{"compound": "CaLaCuSSe2", "space_group": "Cmcm", "system": "neutral La vacancy, 36-atom cell, from the pure elements", "method": "DFT (PBEsol)", "formation energy [eV]": 7.14}